Calculated properties

A (110)-oriented surface of ScHfN2 (scandium hafnium nitride) (P4/mmm) (11.2 Å thick) was studied in HSE06 hybrid DFT (remark: doubtful: it includes the strain energy of another functional's geometry), where its surface energy σ equals 1.59 J/m^2.